[B3LYP] Zn2HfO4 (space group P4122): net magnetic moment μ = 0.00 Bohr magnetons per atom
[r²SCAN] LaWO₄Cl (space group Pnma): enthalpy of formation = -2.88 eV per atom